crystal & space group & system & functional & result & experimental value \\
\hline
IGZO (InGaZnO$_4$) & R3m & under biaxial strain of +1.5% in the (10$\bar{1}$0) plane, other dimensions fixed & r²SCAN & average electron effective mass 0.21 m₀ & unstrained InGaZnO4 (amorphous): electron mass 0.34 m_e \\
NaRuS$_2$ & P$\bar{3}$m1 & - & r2SCAN-L & DOS within ~0.2 eV of E$_F$ 1.143 states/eV per atom; Fermi velocity averaged over the Fermi surface 1.743 10⁵ m/s & - \\
TaW$_3$S$_5$Te$_3$ & P3m1 & - & r2SCAN+D3(BJ) & DOS within ~0.4 eV of E$_F$ 0.210 states/eV per atom & - \\
Au$_5$Ni$_2$ & I4/mmm & at a pressure of 2 GPa & r²SCAN & magnetic moment per atom 0.16 Bohr magnetons per atom & - \\